compound	space group	method	result
NbGeSb	P4/nmm	r2SCAN	quadrupole coupling size (Ge) 65.0 MHz; highest NQR line (Ge) 10.8 MHz; field gradient Vzz (Sb) 3.93 ×10²¹ V/m²; field gradient's asymmetry (Sb) 0.00; quadrupole coupling size (Sb) 51.5 MHz; highest NQR line (Sb) 15.5 MHz
orthorhombic Ca-Ni-Rh compound Ca2NiRh2	Immm, No. 71	r2SCAN	quadrupole coupling size (Ni) 14.6 MHz; highest NQR line (Ni) 7.79 MHz; field gradient Vzz (Rh) 3.31 ×10²¹ V/m²; field gradient's asymmetry (Rh) 0.33
tetragonal Ba-Sc-Pt-Ga compound Ba2ScPt4Ga3	P-4m2, No. 115	r2SCAN	quadrupole coupling size (Sc) 13.3 MHz; highest NQR line (Sc) 2.85 MHz
hexagonal InNi3	-	r2SCAN	quadrupole coupling size (In) 11.2 MHz; highest NQR line (In) 1.82 MHz
tetragonal Mg-Co-Al compound MgCo4Al8	I4/mmm, No. 139	r2SCAN	quadrupole coupling size (Co) 56.7 MHz; highest NQR line (Co) 11.3 MHz
monoclinic lithium metaborate	-	r2SCAN	quadrupole coupling size (B) 2.53 MHz; highest NQR line (B) 1.32 MHz
tetragonal Ta-Cu-Au compound TaCu2Au3	P4/mmm, No. 123	r2SCAN	quadrupole coupling size (Cu) 2.51 MHz; highest NQR line (Cu) 1.25 MHz
tetragonal lithium barium antimonide Li2BaSb2	I4/mmm, No. 139	r2SCAN+rVV10	quadrupole coupling size (Ba) 25.2 MHz; highest NQR line (Ba) 12.6 MHz; field gradient Vzz (Sb) 44.5 ×10²¹ V/m²; field gradient's asymmetry (Sb) 0.00; quadrupole coupling size (Sb) 584 MHz; highest NQR line (Sb) 175 MHz
monoclinic magnesium manganese iodide MgMn2I6	C2/m, No. 12	r2SCAN+U+rVV10	quadrupole coupling size (Mn) 0.278 MHz; highest NQR line (Mn) 0.082 MHz
tetragonal gallium antimonide (GaSb)	P42/mnm, No. 136	r2SCAN+rVV10	quadrupole coupling size (Sb) 19.5 MHz; highest NQR line (Sb) 5.85 MHz
tetragonal Mg-In-Ga compound MgIn4Ga4	I4/mmm, No. 139	r2SCAN	quadrupole coupling size (In) 49.6 MHz; highest NQR line (In) 7.83 MHz; field gradient Vzz (Ga) 1.56 ×10²¹ V/m²; field gradient's asymmetry (Ga) 0.91; quadrupole coupling size (Ga) 6.44 MHz; highest NQR line (Ga) 3.64 MHz
monoclinic zirconium vanadium telluride ZrVTe4	C2/m, No. 12	r2SCAN+rVV10	quadrupole coupling size (V) 3.86 MHz; highest NQR line (V) 0.767 MHz